Crystal & Functional & Remark & Segregation energy from the same defect in bulk RhAl (negative if bound) [eV] \\
\hline
diffusion of the substitutional Cu–Rh-vacancy pair along the Σ3 (112)[1$\bar{1}$0] STGB of CsCl-type RhAl & DFT-PBEsol & not checked against measurements & -0.83 \\